- CdBaOS (Pnma, orthorhombic): r²SCAN proportion of oxygen p states at the valence band edge 36 %
- RePbO4Cl (Pmn21, orthorhombic): r²SCAN proportion of oxygen p states at the valence band edge 22 %
- LaGaOSe2 (Pca21): r²SCAN proportion of oxygen p states at the valence band edge 11 %
- BiBaO2Cl (Cmcm, orthorhombic): r²SCAN proportion of oxygen p states at the valence band edge 66 %
- CuNa4KO3 (P4mm, tetragonal): r²SCAN proportion of oxygen p states at the valence band edge 47 %, Cu-d weight at the VB edge 50 %
- lanthanum iron arsenide oxide (P4/nmm, tetragonal): r²SCAN proportion of oxygen p states at the valence band edge 1 %
- Cs5CuO3 (P4/mmm): PBE proportion of oxygen p states at the valence band edge 51 %, Cu-d weight at the VB edge 43 %
- ZrOS (P213): r²SCAN proportion of oxygen p states at the valence band edge 14 %